DFT results

near-interface Si DB (back bonds to 2 Si + 1 Ge) in nitrided SiO2/strained Si0.75Ge0.25(110) (lattice-matched to Si), 0.6 Å into the Si0.75Ge0.25 from interface 1, total charge 0, reaction: Si• + H2 → Si-H + H by r2SCAN meta-GGA (remark: one path at one site in one model; the released atom ends up bonded, not free; only H's modes are counted; the same calculation in HSE06 missed its lab check) -> ZPE correction to the forward barrier (H) -0.151 eV, forward-barrier shift from zero-point motion with deuterium -0.107 eV, ZPE(transition state) − ZPE(final state) for hydrogen -0.167 eV, ZPE correction to the reverse activation energy (D) -0.118 eV, ZPE correction to the reaction energy (H) 0.016 eV, ZPE correction to the reaction energy (D) 0.011 eV